r2SCAN+rVV10 run on Y4C5(110)/BeSe(110) interface (remark: this method failed a lab check: work of separation) finished: work of separation = 0.826 J/m2
r2SCAN+rVV10 run on P6/mmm LaCu2(10-10) on P42/mnm MgSb2O6(101) (remark: this method failed a lab check: work of separation) finished: work of separation = 3.53 J/m2
r2SCAN+rVV10 run on Pm-3m SrTiO3(100) on I41/amd In2S3(001) finished: work of separation = 0.987 J/m2, minimum distance across the interface d_min = 2.23 Å, interfacial dipole = -3.34 eV
r2SCAN+rVV10 run on NaCl(100)/Ge(110) interface, coincidence cell 2 finished: work of separation = 0.226 J/m2, minimum distance across the interface d_min = 3.04 Å, interfacial dipole = -0.342 eV
r2SCAN+rVV10 run on Al(111)/rhombohedral Ga2O3(0001) interface (remark: this method failed a lab check: work of separation) finished: work of separation = 1.86 J/m2
r2SCAN+rVV10 run on SrTiO3(110)/AlP(110) interface finished: work of separation = 1.72 J/m2, minimum distance across the interface d_min = 1.83 Å, interfacial dipole = -1.94 eV
r2SCAN+rVV10 run on Fm-3m SrO(100) on Pnma Sr2Si(001) finished: work of separation = 0.575 J/m2, minimum distance across the interface d_min = 2.47 Å, interfacial dipole = -1.41 eV
r2SCAN+rVV10 run on NaBr(110)/CuGaS2(110) interface finished: work of separation = 0.390 J/m2, minimum distance across the interface d_min = 2.51 Å, interfacial dipole = -1.51 eV
r2SCAN+rVV10 run on Pm-3m FeCo(110) on Pnma LaGaO3(100) (remark: this method failed a lab check: work of separation) finished: work of separation = 1.85 J/m2
r2SCAN+rVV10 run on TiO2(100) (P42/mnm)/ZnSe(100) interface finished: work of separation = 0.277 J/m2, minimum distance across the interface d_min = 2.09 Å, interfacial dipole = -0.151 eV
r2SCAN+rVV10 run on Cr2AlC(0001)/Lu2WO6(001) interface (remark: this method failed a lab check: work of separation) finished: work of separation = 2.78 J/m2
r2SCAN+rVV10 run on KF(100)/RbF(100) interface finished: work of separation = 0.200 J/m2, minimum distance across the interface d_min = 2.85 Å, interfacial dipole = -0.0604 eV